Simulation summary

compound & symmetry & theory & result \\
\hline
C6H12AgN2O8 & #2 & DFT (r2SCAN) & N(E) within ~0.4 eV of E$_F$ 0.097 states/eV per atom \\
orthorhombic Hg$_2$Zn$_2$SSe$_2$Te & Amm2 & hybrid DFT (HSE06) & computed band gap E$_g$ 0.68 eV \\
tetragonal Ag$_2$Rh$_4$Sc$_2$B & I4/mmm & DFT (PBEsol) & N(E) within ~0.2 eV of E$_F$ 0.318 states/eV per atom; polycrystalline shear modulus in the Voigt-Reuss-Hill approximation 69.29 GPa; Hill Young's modulus E$_H$ 184.1 GPa; single-crystal elastic constant C11 304.4 GPa; single-crystal elastic constant C12 86.39 GPa; single-crystal elastic constant C13 141.5 GPa \\
monoclinic C$_2$H$_6$N$_4$Se$_2$ & P2$_1$/c & r2SCAN+rVV10 & hole effective mass (harmonic mean over directions) 1.379 m0 \\